DFT results

## magnesium cadmium tin sulfide (MgCdSnS3) (space group P3m1)
EV93 results
one-third of the trace of the high-frequency dielectric tensor: 9.247
static refractive index n(0) averaged over directions: 3.041

## ordered ZnPbAs0.5PSb0.5 (space group C2)
PET-MAD-S 1.6 (machine-learned potential) results
volume: 26.6 Å³ per atom

## ordered Ta0.75Nb0.25N (space group P-6m2)
r²SCAN results
volume: 10.8 Å³ per atom

## BaMgAg2V2O8 (space group P-3)
PBEsol results
enthalpy of formation: -2.17 eV atom⁻¹

## lanthanum zinc silicide (LaZnSi) (space group Imma)
PBEsol results
enthalpy of formation: -0.60 eV atom⁻¹

## Y-Sn compound YSn (space group P2_1/m)
r²SCAN results
volume: 27.5 Å³ per atom

## SnNb2O6 (space group C2/c), -1.2% uniaxial strain along [100]
r²SCAN results
lowest ω_opt(Γ) (< 0 if imaginary): 53.33 1/cm
one-third of the trace of the high-frequency dielectric tensor: 6.239
static refractive index n(0) averaged over directions: 2.498

## VTi3C2N2 (space group P4/mmm)
PBEsol results
C33: 597.7 GPa
C44: 189.8 GPa
Poisson's ratio from the Hill-averaged bulk and shear moduli: 0.211
isotropic aggregate V_P: 10.29 km/s
polycrystalline shear wave velocity: 6.221 km/s
Θ_D (elastic): 973.8 K

## Ca-Cu-Zn compound Ca2CuZn (space group R3m)
optPBE-vdW results
volume: 28.0 Å³ per atom

## cesium potassium sulfide (CsKS) (space group R-3m)
PBEsol results
C33: 24.64 GPa
C44: 9.92 GPa
Poisson's ratio from the Hill-averaged bulk and shear moduli: 0.303
isotropic aggregate V_P: 3.025 km/s
polycrystalline shear wave velocity: 1.607 km/s
Θ_D (elastic): 159.0 K

## ordered In0.75Al0.25N (space group Pm)
r²SCAN results
enthalpy of formation: -0.42 eV atom⁻¹

## NiCuAs (space group F-43m)
PBEsol+DMFT results
calculated bandgap: 0.00 eV